Simulation summary

Compound & Space group & Functional & Result \\
\hline
monoclinic CdCu$_2$GeTe$_2$Se$_2$ & C2, monoclinic & r2SCAN+rVV10 shifted to the HSE06 gap & refractive index (589 nm, 27° from c) 3.16; refractive index along the b axis at 589 nm 3.15; n(589 nm) at 54° from the a axis 3.73 \\
orthorhombic FrPbBi intermetallic & Imm2, orthorhombic & r2SCAN+rVV10 shifted to the HSE06 gap & refractive index n$_a$ at 589 nm 5.62; refractive index along the b axis at 589 nm 3.90; refractive index along the c axis at 589 nm 4.78 \\
trigonal phosphorus triiodide & P$\bar{3}$1m, trigonal & r2SCAN+rVV10 shifted to the HSE06 gap & n$_{⊥c}$ (λ = 589 nm) 4.13; refractive index along the c axis at 589 nm 3.52 \\
monoclinic Rb$_3$CePu$_2$Se$_6$ (rubidium cerium plutonium selenide) & C2/m, monoclinic & r2SCAN+rVV10 shifted to the HSE06 gap & index of refraction at 589 nm almost perpendicular to the ab-plane 2.10; n(589 nm) at 4° from the a axis 2.31; refractive index along the b axis at 589 nm 2.35 \\
monoclinic titanium pyroarsenate & C2/c, monoclinic & r2SCAN shifted to the HSE06 gap & n(589 nm) at 6° from the a axis 1.92; refractive index along the b axis at 589 nm 1.96; index of refraction at 589 nm almost perpendicular to the ab-plane 2.01 \\
monoclinic KBBr$_3$ & P2$_1$/c, monoclinic & r2SCAN+rVV10 shifted to the HSE06 gap & refractive index along the b axis at 589 nm 1.80; refractive index (589 nm, 61° from c) 1.83; n(589 nm) at 28° from the a axis 1.87 \\
monoclinic PaTeI$_2$ & Cm, monoclinic & r2SCAN+rVV10 shifted to the HSE06 gap & refractive index along the b axis at 589 nm 2.51; refractive index n$_a$ at 589 nm 2.67; RI (λ = 589 nm, ⊥ ab plane) 2.62 \\
trigonal Rb$_3$NaTe$_2$O$_6$ & P$\bar{3}$m1, trigonal & r2SCAN shifted to the HSE06 gap & n$_{⊥c}$ (λ = 589 nm) 1.80; refractive index along the c axis at 589 nm 1.70 \\
triclinic CoC$_8$O$_4$F$_4$·4H$_2$O & P$\bar{1}$, triclinic & r2SCAN+U+rVV10 shifted to the HSE06 gap & n(589 nm) at 44° from the a axis 1.52; 589 nm refractive index along an indicatrix axis inclined at 13° to b 1.80; refractive index (589 nm, 44° from c) 1.84 \\
trigonal KLiBe$_2$As$_2$ (potassium lithium beryllium arsenide) & P$\bar{3}$m1, trigonal & r2SCAN shifted to the HSE06 gap & n$_{⊥c}$ (λ = 589 nm) 3.28; refractive index along the c axis at 589 nm 2.92 \\
orthorhombic strontium hafnate & Imma, orthorhombic & r2SCAN shifted to the HSE06 gap & refractive index n$_a$ at 589 nm 1.98; refractive index along the b axis at 589 nm 1.98; refractive index along the c axis at 589 nm 2.00 \\
monoclinic K$_2$Li$_2$PdO$_4$ (potassium lithium palladium oxide) & C2/m, monoclinic & r2SCAN shifted to the HSE06 gap & refractive index (589 nm, 5° from c) 2.08; n (λ = 589 nm, E nearly ⊥ bc) 2.32; refractive index along the b axis at 589 nm 2.40 \\